DFT results

Q: What does r2SCAN+rVV10 give for WGeAs [C2/m]?
A: The mass per unit volume is 10.97 g/cm³, the signed distance to the hull of all other phases (positive above) is 33 meV atom⁻¹, the crystal binding energy relative to isolated atoms is 5.20 eV per atom and the DOS at the Fermi level is 0.11 per eV per atom.

Q: What does r2SCAN+rVV10 give for nickel platinum phosphide (NiPtP4) [P2/m]?
A: The mass per unit volume is 7.03 g/cm³, the crystal binding energy relative to isolated atoms is 4.78 eV per atom and the DOS at the Fermi level is 0.10 per eV per atom.